Calculated properties

We ran r2SCAN on interstitial O in amorphous In-Ga-Zn oxide (In:Ga:Zn = 2:1:2) (at a site where it rests at charge 0 as a peroxide ion, with O bonded to Zn at 1.95 Å, In at 2.14 Å, and O bonded to In at 2.17 Å, In at 2.34 Å) (remark: a learned potential made the glass; not checked against measurements, and a related check on crystals missed; a single hole may be bound too weakly; one site in one model) and found that its effective correlation energy U is -0.39 eV. We ran TASK on near-interfacial O_i defect in an a-Al₂O₃/a-InGaZnO₄ stack (1.5 Å into the amorphous InGaZnO4 from interface 2, bonded to 1 In + 2 O at charge +2, bonded to 1 Al + 1 Ga + 1 In + 1 Zn at charge -2) (remark: one site in one model; its depth differs with its charge; the same calculation in HSE06 missed its lab check) and found that its effective correlation energy U (charge 0) is 0.14 eV. We ran HSE06 on Si on Hf's site near the interface of orthorhombic Hf0.5Zr0.5O2(100) on amorphous SiO2 (0.1 Å into the amorphous SiO2 from interface 1, at a site bonded to 6 O) (remark: one site in one model; includes a wider rearrangement of the stack; not converged with the cell's size; this method missed its lab check) and found that its effective correlation energy U (charge -1) is -0.91 eV. When Mo replacing Si near the interface of amorphous SiO₂ on a single MoS₂ layer (a-SiO₂ side, 6.9 Å from interface 2, site with 4 O nearest neighbors) is calculated with r2SCAN+rVV10 (remark: one site in one model; includes a wider rearrangement of the stack; the same calculation in HSE06 missed its lab check), the effective correlation energy U (charge 0) is 2.58 eV. When N_O in amorphous In-Ga-Zn-O (In:Ga:Zn = 4:1:1) (site average) is calculated with DD-PBE0 (remark: a learned potential made the glass; not checked against measurements, and a related check on crystals missed; a single hole may be bound too weakly), the effective correlation energy U is 0.08 eV. When amorphous gallium zinc oxide (5:1 Ga:Zn) with one O replaced by N (site: O, original bonds: O–Ga 1.81 Å, O–Ga 1.92 Å, O–Zn 2.02 Å) is calculated with HISS (remark: a learned potential made the glass; not checked against measurements, and a related check on crystals missed; a single hole may be bound too weakly; one site in one model), the effective correlation energy U is 0.15 eV. We ran HISS on a vacant Ga site near the interface of Al₂O₃ on a GaAs(001) substrate with Ga termination (interface 1, upper (001) surface of GaAs, cation-terminated, adjoining Al₂O₃: site 6.1 Å within GaAs, bonded to 4 As) (remark: one site in one model; the defect moves or rebonds away from this site; not converged with the cell's size; a broken-symmetry spin state; the same calculation in HSE06 missed its lab check) and found that its effective correlation energy U (charge 0) is -0.89 eV and its effective correlation energy U (charge -1) is 0.12 eV. We ran HSE06 on interstitial H near the interface of pseudomorphic Al0.5Ga0.5N on GaN(0001) (2.6 Å into the Al0.5Ga0.5N from interface 2, the N face, (000-1), of GaN against Al0.5Ga0.5N, bonded to 1 Ga + 1 N at charge +1, bonded to 1 Al + 2 Ga at charge -1) (remark: one site in one model; this method missed its lab check) and found that its effective correlation energy U (charge 0) is -1.79 eV. We ran r2SCAN+rVV10 on an O vacancy near the a-Al₂O₃/monolayer-WSe₂ interface (a-Al₂O₃ side, 5.8 Å from interface 1, site with 4 Al nearest neighbors) (remark: one site in one model; an unsure charge correction; a lower structure may be missing; the same calculation in HSE06 missed its lab check) and found that its effective correlation energy U (charge +1) is -1.19 eV. When interstitial oxygen close to the interface of a-Al₂O₃ on 1L MoS₂ (0.4 Å into the monolayer MoS2 from interface 1, bonded to 1 S at charge 0, bonded to 2 Al + 1 H at charge -2) is calculated with HISS (remark: one site in one model; includes a wider rearrangement of the stack; the defect moves or rebonds away from this site; not converged with the cell's size; its depth differs with its charge; the same calculation in HSE06 missed its lab check), the effective correlation energy U (charge -1) is -2.27 eV. We ran HSE06 on N replacing O near the interface of an amorphous SiO₂ layer on amorphous InGaZnO₄ (a-SiO₂ side, 5.5 Å from interface 1, site with 2 Si nearest neighbors) (remark: one site in one model; not converged with the cell's size; this method missed its lab check) and found that its effective correlation energy U (charge +1) is -0.47 eV. When a near-interface O_i at the Al₀.₂₅Ga₀.₇₅N(0001)/Al₂O₃ interface (0.5 Å into the Al0.25Ga0.75N from interface 1, the Ga face, (0001), of Al0.25Ga0.75N against Al2O3, bonded to 1 Al + 3 Ga at charge +2, bonded to 1 Al + 2 Ga at charge -2) is calculated with r2SCAN (remark: one site in one model; includes a wider rearrangement of the stack; the defect moves or rebonds away from this site; the same calculation in HSE06 missed its lab check), the effective correlation energy U (charge +1) is 0.29 eV. When N on Si's site near the interface of pseudomorphic Si0.75Ge0.25 on Si(001) (interface 1, 2.4 Å into Si₀.₇₅Ge₀.₂₅, 4×Si coordination) is calculated with TASK (remark: one site in one model; the same calculation in HSE06 missed its lab check), the effective correlation energy U (charge 0) is 0.62 eV. When a Si vacancy near the interface of HfO₂/SiO₂ on Si (110) (2.7 Å into the Si from interface 4, the lower (110) face of Si against SiO2, at a site bonded to 4 Si) is calculated with HSE06 (remark: one site in one model; a nearby site is lower; a lower state of another sort isn't counted; this method missed its lab check), the effective correlation energy U (charge -1) is 0.43 eV. When V_Ge near the HfO₂/Ge(001) interface (on the Ge side, 1.8 Å from interface 1 (HfO₂ on the top (001) face of Ge), site with 4 Ge nearest neighbors) is calculated with HSE06 (remark: one site in one model; includes a wider rearrangement of the stack; not converged with the cell's size; this method missed its lab check), the effective correlation energy U (charge 0) is -1.96 eV, the effective correlation energy U (charge -1) is 0.30 eV, the effective correlation energy U (charge -2) is 1.73 eV and the effective correlation energy U (charge -3) is -0.89 eV. When interstitial O in amorphous InGaZnO₄ (cooling rate of 3 × 10¹² K/s) (at a site where it rests at charge 0 as a peroxide ion, with O bonded to In at 2.19 Å, In at 2.22 Å, Zn at 2.26 Å, and O bonded to Ga at 2.10 Å, Zn at 2.11 Å) is calculated with DD-PBE0 (remark: a learned potential made the glass; not checked against measurements, and a related check on crystals missed; a single hole may be bound too weakly; one site in one model), the effective correlation energy U is -0.39 eV. When a Si vacancy near the interface of SiO2 on Si(111) (4.0 Å into the Si from interface 1, at a site bonded to 4 Si) is calculated with HSE06 (remark: one site in one model; a nearby site is lower; a lower state of another sort isn't counted; this method missed its lab check), the effective correlation energy U (charge +1) is 0.16 eV, the effective correlation energy U (charge 0) is 0.99 eV and the effective correlation energy U (charge -1) is 0.31 eV. We ran HISS on H_i near the interface between amorphous SiO₂ and β-Ga₂O₃(2̄01) (0.1 Å into the β-Ga2O3 from interface 2, bonded to 1 O at charge +1, bonded to 1 Ga at charge -1) (remark: one site in one model; the H stays a proton, with its electrons on the stack's own atoms; its depth differs with its charge; the same calculation in HSE06 missed its lab check) and found that its effective correlation energy U (charge 0) is -2.73 eV. We ran HSE06 on O_i near the SiO₂/4H-SiC(0001) and (000-1) interfaces (structure model 3) (0.7 Å into the amorphous SiO2 from interface 1, the Si face, (0001), of 4H-SiC against SiO2, bonded to 1 C + 1 Si at charge +2, bonded to 2 Si at charge -2) (remark: one site in one model; this method missed its lab check) and found that its effective correlation energy U (charge +1) is -0.33 eV. We ran r2SCAN on a missing arsenic atom near the interface of Al₀.₂₅Ga₀.₇₅As coherently grown on GaAs(001) (in the Al₀.₂₅Ga₀.₇₅As, 2.1 Å away from interface 1, site bonded to 1 aluminum and 3 gallium atoms) (remark: one site in one model; the same calculation in HSE06 missed its lab check) and found that its effective correlation energy U (charge +2) is -0.23 eV and its effective correlation energy U (charge +1) is 0.86 eV. We ran TASK on Ge_i near the HfO₂/SiO₂/Si₀.₇₅Ge₀.₂₅(001) interface (Si₀.₇₅Ge₀.₂₅ strained to Si) (0.3 Å into the Si0.75Ge0.25 from interface 4, the lower (001) face of Si0.75Ge0.25 against SiO2, bonded to 3 Ge + 2 Si at charge +2, bonded to 1 Ge + 1 H + 1 Si at charge -1) (remark: one site in one model; the defect moves or rebonds away from this site; the same calculation in HSE06 missed its lab check) and found that its effective correlation energy U (charge +1) is -0.61 eV and its effective correlation energy U (charge 0) is 2.38 eV. We ran HSE06 on Ge on Ga's site near the interface of amorphous Al2O3 on amorphous InGa3Zn2O8 (0.6 Å into the amorphous InGa3Zn2O8 from interface 1, at a site bonded to 4 O) (remark: one site in one model; this method missed its lab check) and found that its effective correlation energy U (charge 0) is -1.30 eV. When interstitial O in amorphous In-Zn oxide (In:Zn = 5:1) (at a site where it rests at charge 0 as a peroxide ion, with O bonded to In at 2.19 Å, In at 2.20 Å, In at 2.64 Å, and O bonded to In at 2.13 Å, In at 2.29 Å) is calculated with HISS (remark: a learned potential made the glass; not checked against measurements, and a related check on crystals missed; a single hole may be bound too weakly; one site in one model; includes a lasting rearrangement of the glass; a lower form of another sort isn't counted), the effective correlation energy U is -1.06 eV. We ran HISS on V_Si near the Si₃N₄/Si(111) interface (0.7 Å deep in the Si from interface 1, site with 1 N and 3 Si bonds) (remark: one site in one model; a nearby site is lower; a lower state of another sort isn't counted; the defect moves or rebonds away from this site; includes a wider rearrangement of the stack; the same calculation in HSE06 missed its lab check) and found that its effective correlation energy U (charge +1) is 0.21 eV and its effective correlation energy U (charge 0) is 0.23 eV. We ran TASK on N-on-O substitution near the SiO₂/polar GaN interfaces (GaN(0001̄)/a-SiO₂, N face, interface 2, 6.0 Å into a-SiO₂, site coordinated by 2 Si) (remark: one site in one model; the same calculation in HSE06 missed its lab check) and found that its effective correlation energy U (charge 0) is 2.22 eV. When interstitial oxygen in amorphous gallium zinc oxide (Ga:Zn = 1:2) (site average) is calculated with HSE06 (relaxed in HSE06) (remark: a learned potential made the glass; not checked against measurements, and a related check on crystals missed), the effective correlation energy U is -0.67 eV. We ran HSE06 on near-interfacial O_i defect in an a-HfO₂/a-SiO₂ stack (site in a-HfO₂ at 5.3 Å from interface no. 1, bound to 2 O in the +2 state and to 3 Hf in the -2 state) (remark: one site in one model; the defect moves or rebonds away from this site; not converged with the cell's size; this method missed its lab check) and found that its effective correlation energy U (charge +1) is -0.51 eV, its effective correlation energy U (charge 0) is 1.39 eV and its effective correlation energy U (charge -1) is -1.05 eV. We ran HISS on an O vacancy near the interface of amorphous Y2O3 on amorphous SiO2 (3.7 Å into the amorphous Y2O3 from interface 1, at a site bonded to 3 Y) (remark: one site in one model; a lower structure may be missing; the same calculation in HSE06 missed its lab check) and found that its effective correlation energy U (charge +1) is 0.33 eV. When O_i in a-In-Ga-Zn-O (In:Ga:Zn = 3:1:1) (at a site where it relaxes in charge state 0 to a peroxide ion, with O–In bonds of 2.26, 2.29 and 2.31 Å on one O and 2.27 and 2.28 Å on the other) is calculated with HSE06 (remark: a learned potential made the glass; not checked against measurements, and a related check on crystals missed; a single hole may be bound too weakly; one site in one model; includes a lasting rearrangement of the glass), the effective correlation energy U is -0.49 eV. We ran r2SCAN on near-interfacial N_i defect in a SiO₂/Si₃N₄ stack (site in a-SiO₂ at 1.2 Å from interface no. 1, bound to 1 N in the +3 state and to 3 Si in the -3 state) (remark: one site in one model; includes a wider rearrangement of the stack; the defect moves or rebonds away from this site; its depth differs with its charge; the same calculation in HSE06 missed its lab check) and found that its effective correlation energy U (charge -1) is 1.87 eV. We ran HISS on As at the Ga site near the GaAs(110) interface with HfO₂ on top (1.1 Å from interface 2 toward the GaAs bulk, bottom (110) GaAs/HfO₂ boundary, bonds to 3 As + 1 O) (remark: one site in one model; includes a wider rearrangement of the stack; not converged with the cell's size; the same calculation in HSE06 missed its lab check) and found that its effective correlation energy U (charge 0) is 1.49 eV. When interstitial oxygen close to the interface of a-HfO₂ on 1L MoS₂ (0.1 Å into the monolayer MoS2 from interface 2, bonded to 3 Hf at charge +2, bonded to 3 Hf at charge -2) is calculated with HSE06+D3(BJ) (remark: one site in one model; includes a wider rearrangement of the stack; the defect moves or rebonds away from this site; this method missed its lab check), the effective correlation energy U (charge +1) is -1.02 eV.